Simulation summary

formula & space group & case & method & remark & result & observed \\
\hline
InS & - & S-site Sb (SbS) in a sheet, 12.5% Sb doping & PBE & doubtful & work function 5.92 eV & - \\
CdO & F-43m & (110)-oriented surface, film thickness 14.6 Å & r²SCAN+D4 & doubtful: it includes the strain energy of another functional's geometry & surface energy 0.99 J/m² & CdO (Fm-3m): mean surface energy 0.5 J/m² (rough surface enthalpy from heat of dissolution of powder, heat of solution calorimetry) \\